Computed values

Calculations on monoclinic lead dioxide [C2/m, No. 12] with N12 yield a mean density of states in a window of roughly ±0.2 eV centred on E_F of 0.202 states/eV per atom.